Calculations on a surface Cu atom (bonded to 8 Cu, and to N of the adsorbate; 0.3 Å above the adsorbate-free surface's top heavy atom) beside intact adsorbed SiMe3(NMe2) on adsorbate-free Cu(100) (adsorbed at a surface density of 0.99 × 10¹⁴ per cm²) with PBEsol ΔSCF on r2SCAN+rVV10 geometries (remark: its lab check passed, but had no case like this) yield a core-level Cu 2p3/2 binding energy (from the Fermi level, calibrated to one measured line) of 932.31 eV and a core-level Cu 2p3/2 binding-energy shift (relative to the substrate's own line) of -0.50 eV.